| compound | symmetry | method | total magnetic moment per atom [μB per atom] |
|---|---|---|---|
| rhombohedral Mn2Co4GaGe | R-3m | r2SCAN | 1.16 |
| tetragonal Sc2Mg2Co | I4/mmm | r2SCAN | 0.00 |
| LiNiSnO4 | Imma | r2SCAN+U | 0.14 |
| monoclinic Mn4Al5 | C2/m | r2SCAN | 0.00 |
| orthorhombic LiSrAs | Pnma | r2SCAN | 0.00 |
| monoclinic ZrS3 | P21/m | r2SCAN+U+rVV10 | 0.00 |
| orthorhombic FePd5N | Cmmm | r2SCAN | 0.00 |
| monoclinic Lu2Mo4O15 | P21/c | r2SCAN | 0.00 |